{"formula": "La4Zn3Ga", "sg": "R-3m", "case": "(11-20) slab, 10.4 Å thick layer", "xc": "PET-OMat-S (machine-learned potential)", "γ_surf [J/m2]": 0.61}
{"formula": "Y2CoZn", "sg": "Fm-3m", "case": "(110) slab, 9.6 Å thick layer", "xc": "DFT (LDA)", "electronic DOS in a window of about ±0.2 eV centered on the Fermi energy [states/eV per atom]": 0.973}
{"formula": "KTaO3", "sg": "R-3", "xc": "hybrid DFT (HSE06)", "a-axis length [Å]": 5.437, "cell length c [Å]": 17.98, "D_calc [g/cm^3]": 5.803, "nearest-neighbor distance averaged over all atoms [Å]": 2.077, "minimum interatomic distance [Å]": 1.934, "observed": "KTaO3 (cubic perovskite, Pm-3m): density 7.012 g/cm³"}
{"formula": "PbFe2P4O14", "sg": "P-1", "case": "neutral O vacancy (VO) (site 5 of 7), 42-atom host supercell", "xc": "DFT (r2SCAN)", "remark": "not the ground state", "calculated maximum gap around the Fermi energy [eV]": 0.939, "calculated energy separation between the highest filled and lowest empty states [eV]": 0.939}